Simulation summary

When PbMoO4 (I41/a) is measured, the bulk modulus is 64 GPa (scheelite type, high-pressure unit-cell compression).
Task: estimate the PET-OMAD-S (machine-learned potential) result for wulfenite (PbMoO4) [I41/a, No. 88].
Answer: bulk modulus 70 GPa

Task: estimate the DFT (PBEsol) result for LaYNb2O8 [C2].
Answer: bulk modulus 143 GPa

Q: What does DFT (PBEsol) give for ordered Ge0.5Si0.5O2 [I-4, No. 82]?
A: The bulk modulus is 26 GPa.

Task: estimate the DFT (PBEsol) result for AlI [P63/mmc, No. 194].
Answer: bulk modulus 12 GPa

Q: What does PET-OMAD-S (machine-learned potential) give for CdAlInSe4 [I-4]?
A: The bulk modulus is 32 GPa.

Task: estimate the DFT (PBEsol) result for ordered Al0.25Sc0.25In0.5N [R3m, No. 160].
Answer: bulk modulus 204 GPa

Q: What does PET-OMAD-S (machine-learned potential) give for TiNiGe half-Heusler?
A: The bulk modulus is 149 GPa.

Q: What does DFT (r2SCAN) give for Ti2NbC2N [I4mm]?
A: The bulk modulus is 288 GPa.

Q: What does DFT (r2SCAN) give for Co2P [Fm-3m]?
A: The bulk modulus is 244 GPa.

Q: What does PET-MAD-S 1.6 (machine-learned potential) give for Na3VSe4 [I-43m, No. 217]?
A: The bulk modulus is 26 GPa.

Measurements on SiO2 (P42/mnm) find a bulk modulus of 314 GPa (stishovite, isothermal).
Q: What does DFT (PBEsol) give for stishovite (SiO2)?
A: The bulk modulus is 294 GPa.

Q: What does PET-MAD-S 1.6 (machine-learned potential) give for ordered Ta0.5Nb0.5Si [P-6m2, No. 187] (remark: doubtful: the cell is unstable against strain in DFT)?
A: The bulk modulus is 115 GPa.

Task: estimate the PET-OMAD-S (machine-learned potential) result for stannite-type Cu2ZnGeSe4.
Answer: bulk modulus 67 GPa

Task: estimate the DFT (PBEsol) result for chalcopyrite Ga0.5Al0.5P.
Answer: bulk modulus 86 GPa

When BaO2 (I4/mmm) is measured, the bulk modulus is 105 GPa.
Q: What does PET-OMAD-S (machine-learned potential) give for tetragonal BaO2?
A: The bulk modulus is 76 GPa.

Task: estimate the PET-OMAD-S (machine-learned potential) result for Mg4AgPd3Sb4 [P-43m, No. 215].
Answer: bulk modulus 78 GPa

Task: estimate the DFT (PBEsol) result for InAl2P2Sb [I-4m2, No. 119].
Answer: bulk modulus 67 GPa

Task: estimate the PET-OMAD-S (machine-learned potential) result for Y3PbS4 [Pm-3m].
Answer: bulk modulus 85 GPa

Task: estimate the DFT (LDA) result for ZrAg2Zn [Fm-3m, No. 225].
Answer: bulk modulus 139 GPa

Q: What does PET-OMAD-S (machine-learned potential) give for TaSiC2 [P-4m2, No. 115]?
A: The bulk modulus is 204 GPa.

Q: What does DFT (PBEsol) give for RhPtNiAl3 [P4mm, No. 99]?
A: The bulk modulus is 195 GPa.

Q: What does PET-OMAD-S (machine-learned potential) give for TaVN [P4/nmm, No. 129]?
A: The bulk modulus is 269 GPa.

Task: estimate the DFT (PBEsol) result for AlBP2 [R3m, No. 160] (under biaxial strain of -1.5% in the (11-20) plane).
Answer: bulk modulus 118 GPa

Task: estimate the DFT (LDA) result for Ba3CdO4 [Pm-3m, No. 221].
Answer: bulk modulus 92 GPa

Task: estimate the DFT (PBEsol) result for Cr3Sn [Pm-3n, No. 223].
Answer: bulk modulus 218 GPa

Q: What does DFT (PBEsol) give for Ti2RuAl [P4/mmm, No. 123] (in the unit cell of Ti2RuCu)?
A: The bulk modulus is 206 GPa.

Q: What does DFT (r2SCAN) give for TaWMoAs3 [P3m1, No. 156]?
A: The bulk modulus is 196 GPa.

Q: What does DFT (PBEsol) give for alpha′-Ag3In [Pm-3m] (at 2.5 GPa)?
A: The bulk modulus is 118 GPa.

Task: estimate the DFT (PBEsol) result for Sr3SnTe4 [Pm-3m, No. 221].
Answer: bulk modulus 37 GPa

Q: What does DFT (PBEsol) give for half-Heusler TiNiSi?
A: The bulk modulus is 170 GPa.

Task: estimate the PET-OMat-S (machine-learned potential) result for TiCoCu2 [P4mm, No. 99].
Answer: bulk modulus 148 GPa

As measured, YS (Fm-3m) at ambient pressure has a bulk modulus of 93 GPa.
Q: What does PET-OMAD-S (machine-learned potential) give for NaCl-type YS (external pressure of 1.5 GPa)?
A: The bulk modulus is 104 GPa.